LiLaBi intermetallic (P6₃/mmc) / r²SCAN+rVV10 / Fermi-level DOS projected onto La 5d orbitals (per eV per La atom) 1.50 / Fermi-level DOS projected onto La 4f orbitals (per eV per La atom) 0.14 / Fermi-level DOS projected onto Bi 6s orbitals (per eV per Bi atom) 0.002 / Fermi-level DOS projected onto Bi 6p orbitals (per eV per Bi atom) 0.069
Ti5Ta2Al2 (C2/m) / DFT (r2SCAN) / Fermi-level DOS projected onto Ti 3d orbitals (per eV per Ti atom) 0.83 / Fermi-level DOS projected onto Ta 5d orbitals (per eV per Ta atom) 0.59 / Fermi-level DOS projected onto Al 3p orbitals (per eV per Al atom) 0.30
MgHfIn intermetallic (P6₃/mmc) / DFT (r2SCAN) / Fermi-level DOS projected onto Hf 5d orbitals (per eV per Hf atom) 0.73 / Fermi-level DOS projected onto In 5s orbitals (per eV per In atom) 0.005 / Fermi-level DOS projected onto In 5p orbitals (per eV per In atom) 0.082
yttrium zinc germanide YZnGe (P6̄m2) / DFT (r2SCAN) / Fermi-level DOS projected onto Y 4d orbitals (per eV per Y atom) 0.85 / Fermi-level DOS projected onto Zn 3d orbitals (per eV per Zn atom) 0.015 / Fermi-level DOS projected onto Ge 4s orbitals (per eV per Ge atom) 0.005 / Fermi-level DOS projected onto Ge 4p orbitals (per eV per Ge atom) 0.11